Simulation summary

[PBE] ordered Mg0.5Zn0.5Se in P3m1: lattice parameter a = 4.142 Å, unit cell dimension c = 13.58 Å, mass per unit volume = 4.074 g/cm3, average nearest-neighbor distance = 2.519 Å, shortest interatomic distance = 2.485 Å
[PBE+D3(BJ)] ordered Ga0.5Al0.5Se0.75S0.25 in P3m1, Bi(Se) defect (site 5 of 6), on 1 of 18 sublattice sites: lattice parameter a = 3.705 Å, unit cell dimension c = 32.33 Å, mean dopant–neighbour distance over the 3 closest atoms = 2.736 Å, per-atom volume change ΔV/V_0 = 1.265 %